{"formula": "RhAl3", "sg": "Pm-3m", "case": "Au substituting for Rh, 1 in 8", "xc": "DFT (LDA)", "N(E) within ~0.4 eV of EF [states/eV per atom]": 0.353}
{"formula": "MoVS4", "sg": "P-3m1", "case": "Al substituting for V, 25% Al", "xc": "DFT (LDA)", "N(E) within ~0.4 eV of EF [states/eV per atom]": 0.343, "spin polarization ratio near the Fermi energy [%]": -6.39, "total magnetization of the cell [Bohr magnetons]": 1.315, "maximum local spin moment [Bohr magnetons]": 0.415}
{"formula": "TiAl", "sg": "P-3m1", "xc": "DFT-PBE", "N(E) within ~0.4 eV of EF [states/eV per atom]": 0.805}
{"formula": "Ru3NiPt2Al6", "sg": "Cmmm", "xc": "DFT-PBEsol", "N(E) within ~0.4 eV of EF [states/eV per atom]": 0.296}